Formula  Space group  Functional  Remark  Energy of mixing from PbZrO3 and PbHfO3 in the Cm structure [meV/atom]
HfO₆Pb₂Zr  No. 1  SevenNet-0 (machine-learned potential)  doubtful: the cells may differ in a second way, such as a distortion that only some of them made, so their differences needn't come from the stated change  -1.818